DFT (PBEsol) predicts that Cs$_{2}$BaZn$_{2}$Se$_{4}$ (C2/m) has an arithmetic mean of the Voigt and Reuss shear moduli of 12.47 GPa, a VRH-averaged elastic modulus E of 30.65 GPa, a Hill-averaged Poisson ratio of 0.229, a longitudinal sound velocity v$_{l}$ (polycrystalline) of 2.691 km/s, a polycrystalline shear wave velocity of 1.595 km/s and an elastic-constant Debye temperature T$_{D}$ of 165.7 K.
DFT (PBEsol) gives Ba$_{3}$Ca$_{2}$SnS$_{6}$ (C2) an arithmetic mean of the Voigt and Reuss shear moduli of 26.47 GPa, a VRH-averaged elastic modulus E of 67.11 GPa, a Hill-averaged Poisson ratio of 0.268, a longitudinal sound velocity v$_{l}$ (polycrystalline) of 4.541 km/s and a polycrystalline shear wave velocity of 2.558 km/s.
DFT (r2SCAN) predicts that MgS$_{2}$ (Pnnm) has an arithmetic mean of the Voigt and Reuss shear moduli of 36.35 GPa, a VRH-averaged elastic modulus E of 92.16 GPa, a Hill-averaged Poisson ratio of 0.268, a longitudinal sound velocity v$_{l}$ (polycrystalline) of 6.727 km/s and a polycrystalline shear wave velocity of 3.788 km/s.
MACE-MPA-0+D3(BJ) (machine-learned potential) predicts that ScGaO3 (Pcca) has an arithmetic mean of the Voigt and Reuss shear moduli of 60.66 GPa, a VRH-averaged elastic modulus E of 155.1 GPa, a Hill-averaged Poisson ratio of 0.279, a longitudinal sound velocity v$_{l}$ (polycrystalline) of 6.553 km/s, a polycrystalline shear wave velocity of 3.630 km/s and an elastic-constant Debye temperature T$_{D}$ of 529.8 K.
PET-OMat-S (machine-learned potential) predicts that Ca$_{2}$HfZrAs$_{4}$ (P2/m) has an arithmetic mean of the Voigt and Reuss shear moduli of 44.10 GPa, a VRH-averaged elastic modulus E of 109.8 GPa, a Hill-averaged Poisson ratio of 0.245, a longitudinal sound velocity v$_{l}$ (polycrystalline) of 4.732 km/s, a polycrystalline shear wave velocity of 2.750 km/s and an elastic-constant Debye temperature T$_{D}$ of 318.9 K.
rVV10 gives Y$_{2}$GeBr$_{2}$ (R-3m) an arithmetic mean of the Voigt and Reuss shear moduli of 17.61 GPa, a VRH-averaged elastic modulus E of 44.37 GPa, a C$_{11}$ of 76.71 GPa, a C$_{12}$ of 21.44 GPa and a C$_{13}$ of 14.99 GPa.
PET-OMat-S (machine-learned potential) predicts that NaAsS$_{2}$ (R-3m) has an arithmetic mean of the Voigt and Reuss shear moduli of 30.27 GPa, a VRH-averaged elastic modulus E of 75.49 GPa, a C$_{11}$ of 104.3 GPa, a C$_{12}$ of 27.42 GPa, a C$_{13}$ of 26.74 GPa and a C$_{33}$ of 80.31 GPa.
PET-OMAD-S (machine-learned potential) gives SrCaSbI (R3m) an arithmetic mean of the Voigt and Reuss shear moduli of 14.38 GPa, a VRH-averaged elastic modulus E of 36.03 GPa, a C$_{11}$ of 48.29 GPa, a C$_{12}$ of 16.02 GPa, a C$_{13}$ of 14.42 GPa and a C$_{33}$ of 35.16 GPa.
PET-OMat-S (machine-learned potential) gives Hg$_{3}$Mg$_{2}$Zn$_{2}$Se$_{7}$ (P1) an arithmetic mean of the Voigt and Reuss shear moduli of 17.73 GPa, a VRH-averaged elastic modulus E of 47.09 GPa, a Γ-point frequency of the computational cell's topmost phonon branch of 271.4 cm⁻¹, a mixing energy relative to Hg$_{3}$Zn$_{4}$Se$_{7}$ and Hg$_{3}$Mg$_{4}$Se$_{7}$ in the R3 structure of 2.229 meV/atom, a Hill-averaged Poisson ratio of 0.328 and a longitudinal sound velocity v$_{l}$ (polycrystalline) of 3.468 km/s.
DFT (PBEsol) gives Pb$_{2}$Ge$_{2}$S$_{3}$Se (R-3m) an arithmetic mean of the Voigt and Reuss shear moduli of 39.39 GPa, a VRH-averaged elastic modulus E of 97.88 GPa, a C$_{11}$ of 110.0 GPa, a C$_{12}$ of 27.66 GPa, a C$_{13}$ of 48.56 GPa and a C$_{33}$ of 101.5 GPa.
PET-MAD-S 1.6+D3(BJ) (machine-learned potential) gives PoTeCl$_{2}$ (C2/m) an arithmetic mean of the Voigt and Reuss shear moduli of 8.03 GPa, a VRH-averaged elastic modulus E of 21.54 GPa, a Γ-point frequency of the computational cell's topmost phonon branch of 287.6 cm⁻¹ and a Hill-averaged Poisson ratio of 0.342.
PET-OMat-S (machine-learned potential) gives ordered Sn$_{0.625}$Si$_{0.375}$ (P-43m) an arithmetic mean of the Voigt and Reuss shear moduli of 30.51 GPa, a VRH-averaged elastic modulus E of 74.99 GPa, a C$_{11}$ of 75.50 GPa, a C$_{12}$ of 31.41 GPa, a C$_{44}$ of 37.94 GPa and a Hill-averaged Poisson ratio of 0.229.
DFT (PBEsol) gives CsK$_{2}$As (Fm-3m) an arithmetic mean of the Voigt and Reuss shear moduli of 8.74 GPa, a VRH-averaged elastic modulus E of 22.09 GPa, a C$_{11}$ of 24.38 GPa, a C$_{12}$ of 11.18 GPa and a C$_{44}$ of 10.55 GPa.
MACE-MPA-0 (machine-learned potential) gives BaAu$_{2}$AgZn$_{2}$ (P-3m1) an arithmetic mean of the Voigt and Reuss shear moduli of 20.10 GPa, a VRH-averaged elastic modulus E of 53.07 GPa, a C$_{11}$ of 93.28 GPa, a C$_{12}$ of 49.56 GPa, a C$_{13}$ of 31.36 GPa and a C$_{33}$ of 55.53 GPa.
PET-OMat-S (machine-learned potential) gives BaAuSi (P6$_{3}$/mmc) an arithmetic mean of the Voigt and Reuss shear moduli of 19.89 GPa, a VRH-averaged elastic modulus E of 53.02 GPa, a C$_{11}$ of 91.90 GPa, a C$_{12}$ of 60.25 GPa, a C$_{13}$ of 27.45 GPa and a C$_{33}$ of 74.60 GPa.
PET-OMat-S (machine-learned potential) gives SnGe$_{3}$Si$_{2}$N$_{8}$ (R-3m) an arithmetic mean of the Voigt and Reuss shear moduli of 168.7 GPa, a VRH-averaged elastic modulus E of 404.2 GPa, a C$_{11}$ of 478.3 GPa, a C$_{12}$ of 115.8 GPa, a C$_{13}$ of 82.25 GPa and a C$_{33}$ of 491.0 GPa.
PET-OMat-S (machine-learned potential) gives Pt$_{5}$AlSn (P4/mmm) an arithmetic mean of the Voigt and Reuss shear moduli of 64.01 GPa, a VRH-averaged elastic modulus E of 170.6 GPa, a C$_{11}$ of 221.4 GPa, a C$_{12}$ of 142.8 GPa, a C$_{13}$ of 140.4 GPa and a C$_{33}$ of 236.4 GPa.
PET-OMat-S (machine-learned potential) gives Ni$_{5}$Sn (Cmmm) an arithmetic mean of the Voigt and Reuss shear moduli of 64.74 GPa, a VRH-averaged elastic modulus E of 173.0 GPa, a Hill-averaged Poisson ratio of 0.336, a longitudinal sound velocity v$_{l}$ (polycrystalline) of 5.287 km/s, a polycrystalline shear wave velocity of 2.628 km/s and an elastic-constant Debye temperature T$_{D}$ of 381.7 K.
SevenNet-0 (machine-learned potential) gives LaYIr$_{4}$ (F-43m) an arithmetic mean of the Voigt and Reuss shear moduli of 33.74 GPa, a VRH-averaged elastic modulus E of 95.24 GPa, a C$_{11}$ of 208.5 GPa, a C$_{12}$ of 164.6 GPa, a C$_{44}$ of 44.98 GPa and a Hill-averaged Poisson ratio of 0.411.
SevenNet-0 (machine-learned potential) predicts that Zr$_{4}$RuCu (P4/mmm) has an arithmetic mean of the Voigt and Reuss shear moduli of 15.28 GPa, a VRH-averaged elastic modulus E of 43.78 GPa, a C$_{11}$ of 139.1 GPa, a C$_{12}$ of 108.1 GPa, a C$_{13}$ of 93.19 GPa and a C$_{33}$ of 118.6 GPa.
MACE-MPA-0 (machine-learned potential) gives Cs$_{2}$Li$_{2}$TiTe$_{4}$ (C222) an arithmetic mean of the Voigt and Reuss shear moduli of 8.41 GPa, a VRH-averaged elastic modulus E of 21.26 GPa, a Hill-averaged Poisson ratio of 0.264, a longitudinal sound velocity v$_{l}$ (polycrystalline) of 2.554 km/s, a polycrystalline shear wave velocity of 1.447 km/s and an elastic-constant Debye temperature T$_{D}$ of 141.9 K.
DFT (PBEsol) gives CsNaMg$_{2}$Bi$_{2}$ (P4mm) an arithmetic mean of the Voigt and Reuss shear moduli of 7.51 GPa, a VRH-averaged elastic modulus E of 19.65 GPa, a C$_{11}$ of 46.92 GPa, a C$_{12}$ of 3.98 GPa and a C$_{13}$ of 10.01 GPa.
DFT-LDA predicts that Cd$_{2}$Hg$_{2}$Se$_{3}$Te (P3m1) has an arithmetic mean of the Voigt and Reuss shear moduli of 14.54 GPa, a VRH-averaged elastic modulus E of 39.95 GPa, a C$_{11}$ of 72.87 GPa, a C$_{12}$ of 46.21 GPa, a C$_{13}$ of 37.55 GPa and a C$_{33}$ of 86.61 GPa.
rVV10 gives Zn2MoWS8 (P2) an arithmetic mean of the Voigt and Reuss shear moduli of 17.81 GPa, a VRH-averaged elastic modulus E of 46.20 GPa, a Γ-point frequency of the computational cell's topmost phonon branch of 430.3 cm⁻¹, a mixing energy relative to ZnMoS$_{4}$ and ZnWS$_{4}$ in the P2/c structure of -0.264 meV/atom and a Hill-averaged Poisson ratio of 0.297.